Computed values

## In₆NP₄As [R3], under biaxial strain of +2% in the (0001) plane, other dimensions fixed
r²SCAN results
energy relative to the unstrained structure: 9.995 meV/atom
mean in-plane stress σ∥ (positive = tensile): 3.142 GPa